DFT results

[optB88-vdW//r²SCAN+rVV10] amorphous Si3N4 with 4.3×10¹⁴ cm⁻² NH2 and 4.3×10¹⁴ cm⁻² NH, reaction N-H* + Hf(OtBu)4 → N-Hf(OtBu)3* + tBuOH (Hf(OtBu)4 = tetrakis(tert-butoxo)hafnium), 2.33 nm² cell (remark: r2SCAN+rVV10 missed its lab check on barriers; its edge-sharing tetrahedra may be unusually reactive; one patch of a glass that a learned potential made; the slab has a lower form): activation barrier from the adsorbed state = 0.52 eV, ΔE‡ relative to the separated reactants = -1.12 eV
[r²SCAN+rVV10] clean Ge(111)-2×2 with adatoms, reaction BH3(g) → BH2* + H* (dissociative adsorption; BH2 goes to the Ge rest atom and H to the Ge adatom) at an adatom and the nearest rest atom (bare Ge and bare Ge), 1.66 nm² cell (remark: this method missed its lab check on barriers; other bonds change too): activation energy from the adsorbed state = 1.04 eV, ΔE_TS with reactants at infinite separation as reference = -0.22 eV, reverse activation energy = 0.43 eV
[RPBE//r²SCAN+rVV10] bare Cu(111) surface, etch step CHF3(g) → CHF2 (on 1 Cu) + F (on 3 Cu) (CHF3 breaking its C-F bond), 0.88 nm² cell (remark: not checked against measurements): activation energy from the adsorbed state = 1.95 eV, saddle-point energy relative to the separated reactants = 2.10 eV, reverse activation energy = 0.85 eV, maximum energy climb along the reaction path, from any state to a later one = 2.10 eV
[ωB97M-V//r²SCAN+rVV10] ZnF2(110) slab, ligand transfer F* + TiCl4 → Cl* + TiFCl3, which hands Cl to a top Zn atom (originally bonded to 5 F), 1.65 nm² cell (remark: r2SCAN+rVV10 missed its lab check on barriers; a lower path may exist; the saddle may be that of another motion): E_a from an intermediate = 1.31 eV, saddle-point energy relative to the separated reactants = -0.85 eV, reverse barrier from an intermediate = 1.04 eV, overall activation barrier including product desorption (maximum energy increase from any state to a subsequent one) = 1.73 eV
[HSE06-D3(BJ)//r²SCAN+rVV10 with a ωB97M-V cluster correction] α-cristobalite SiO2(101) with single silanols (one OH per surface Si) at 4.9 per nm², reaction O-WF5* + ZnEt2 → O-WEtF4* + ZnEtF (ligand swap with a co-reactant; following O-H* + WF6 → O-WF5* + HF; the grafted W is bonded to one O of the surface), 1.63 nm² cell (remark: not checked against measurements; a higher saddle may lie on the way): activation energy from the adsorbed state = 0.66 eV, ΔE_TS with reactants at infinite separation as reference = -0.08 eV, reverse barrier from the adsorbed products = 1.27 eV, effective energy barrier including the desorption step (largest climb from any state to any later state) = 1.70 eV
[rev-vdW-DF2//r²SCAN+rVV10] Ti(0001) with 0.8 F/nm² on the terrace, etch step *TiF + *F → TiF2(g) (the Ti is an adatom, and takes F from the terrace), 1.19 nm² cell (remark: not checked against measurements; a higher saddle may lie on the way; its electronic state is in doubt; r2SCAN+rVV10's magnetism here may be an artefact): activation energy E_a = 0.67 eV, reverse barrier from the adsorbed products = 0.13 eV
[HSE06-D3(BJ)//r²SCAN+rVV10] amorphous Ta2O5 with 4.7 OH per nm², reaction O-H* + MoF6 → O-MoF5* + HF, 1.27 nm² cell (remark: r2SCAN+rVV10 missed its lab check on barriers; a lower path may exist; a proton moves first, over the path's highest saddle; includes a surface proton's move; one patch of a glass that a learned potential made; other bonds change too; the slab has a lower form): activation barrier from the adsorbed state = 0.05 eV
[ωB97M-V//r²SCAN+rVV10] silicon (100)-(2×1) with a single hydrogen on each dimer atom, etch step (*Si)2(*SiH)SiH + H2O(g) + H2O(g) → (*Si)2(*SiH)Si(OH) + H2(g) + H2O(g) (H2O replacing H, with a second H2O as the proton's relay), 1.18 nm² cell (remark: r2SCAN+rVV10 missed its lab check on barriers): activation energy from the adsorbed state = 1.57 eV, saddle-point energy relative to the separated reactants = 0.89 eV, reverse barrier from the adsorbed products = 1.94 eV, overall activation barrier including product desorption (maximum energy increase from any state to a subsequent one) = 1.57 eV
[HSE06-D3(BJ)//r²SCAN+rVV10] 4H-polytype SiC, (000-1) surface with bilayer steps, remaining dangling bonds terminated by H, reaction SiCl2(g) → SiCl2* (addition to dangling bonds; the Si atom bridges the two sites) at an atom of a step's edge and the lower terrace's nearest (bare Si and bare C), 2.62 nm² cell (remark: r2SCAN+rVV10 missed its lab check on barriers; a barrierless path may exist): activation energy from the adsorbed state = 0.09 eV, ΔE_TS with reactants at infinite separation as reference = -1.99 eV, reverse activation energy = 2.59 eV
[rev-vdW-DF2//r²SCAN+rVV10] adsorbate-free Si(001)-(2×1) strained biaxially by −1.5% in the surface plane, reaction Bi (second layer) + Si (top layer) → Bi (top layer) + Si (second layer) (direct exchange between the top two layers; the two bonded atoms swap places directly, with no adatom or vacancy to help), 2.29 nm² cell (remark: not checked against measurements): E_a from an intermediate = 0.46 eV, reverse activation energy = 1.72 eV
[rev-vdW-DF2//r²SCAN+rVV10] TiN (100), bare, reaction MoCl5 → MoCl4* + Cl* at a full inhibitor layer of butylphosphonic acid (bound by BuPO3H2 → PC4H10O3* + ½ H2; 5.6 per nm²), less one molecule per cell,, 1.78 nm² cell (remark: not checked against measurements; an unconfirmed saddle; the adsorbed precursor is ionized, so this holds only at about one per cell): activation barrier from the adsorbed state = 0.88 eV
[r²SCAN+rVV10] clean a-InGaZnO4 surface, etch step *ZnCl + HCl(g) → *ZnCl-Cl + H (on 1 O) (HCl splitting its H-Cl bond; once the site has reacted with 1 HCl), at a site with one Zn that starts bonded to O at 1.96, O at 1.97, O at 2.05 and Cl at 2.30 Å, 1.16 nm² cell (remark: not checked against measurements; a barrierless path may exist; one patch of a glass that a learned potential made; the reference surface relaxed to a lower form): activation energy from the adsorbed state = 0.14 eV, saddle-point energy relative to the separated-reactant asymptote = -0.35 eV, reverse activation energy = 0.60 eV
[r²SCAN on r²SCAN+rVV10 geometries] hydrogenated amorphous silicon, with 10% H (modelled as H12Si108), reaction Si-H + H2 → Si-H + H2 of one molecule with one Si-H bond, at the bond with the lowest transition state found (remark: barely checked against measurements; a learned potential made the glass; probably about 0.2 eV too low, to judge by coupled cluster on molecules; a higher saddle may lie on the way): energy barrier relative to the most stable pre-reaction complex at the bond = 2.04 eV
[RPBE//r²SCAN+rVV10] bare Mo(110) surface, etch step CF4(g) → CF3 (on 3 Mo) + F (on 3 Mo) (CF4 breaking its C-F bond), 1.12 nm² cell (remark: not checked against measurements): activation energy from the adsorbed state = 1.27 eV, saddle-point energy relative to the separated reactants = 1.43 eV, reverse activation energy = 2.44 eV, maximum energy climb along the reaction path, from any state to a later one = 1.43 eV
[rev-vdW-DF2//r²SCAN+rVV10] ruthenium (0001) surface with a quarter monolayer of oxygen adsorbed at hcp sites in a (2×2) pattern, reaction Hf(NMe2)4 → Hf(NMe2)3* + NMe2* (dissociative adsorption), 1.01 nm² cell (remark: r2SCAN+rVV10 missed its lab check on barriers; crowded by its periodic images): activation energy from the adsorbed state = 0.17 eV, ΔE_TS with reactants at infinite separation as reference = -2.47 eV, reverse activation energy = 0.04 eV, overall barrier height, largest energy difference between any state and a later, higher one = 0.17 eV
[rev-vdW-DF2//r²SCAN+rVV10] Si0.5Ge0.5(100), with OH on each dimer's Si and H on its Ge, on alternate sides of the row, etch step (*Ge)(*GeH)(*Si)Si(OH) + HF(g) + HF(g) → (*Ge)(*Si)SiF(OH) + *GeH2 + HF(g) (HF breaking the Si-Ge dimer bond, with a second HF as the proton's relay), at the Si that starts bonded to O at 1.66, Si at 2.36, Ge at 2.40 and Ge at 2.46 Å, whose 2.46 Å bond breaks, 1.22 nm² cell (remark: r2SCAN+rVV10 missed its lab check on barriers; one random arrangement of the alloy): activation energy from the adsorbed state = 1.25 eV, saddle-point energy relative to the separated-reactant asymptote = 0.08 eV, reverse barrier from the adsorbed products = 1.82 eV